Computed values

* ordered Na0.5Li0.5BC [P-6m2]: DFT-r2SCAN theoretical Eg 0.9 eV
* Ca2AlSbO6 [P21/c]: DFT-HSE06 theoretical direct gap Eg^dir 5.24 eV, theoretical energy gap including spin-orbit interaction 5.15 eV